Computed values

magnesium nickel manganese oxide (Mg2NiMnO4) (Cc)
functional: r2SCAN+U
calculated band gap Eg: 2.7 eV